Calculated properties

Zr3S2Se2Te2 (P3m1) by rVV10 => volume per atom 27 Å3/atom
CsKCd2SPo2 (Cm), ε_biax = +1.2% in the (001) plane by r2SCAN => strain-induced change in total energy 1.040 meV/atom, mean biaxial stress (tension positive) 0.375 GPa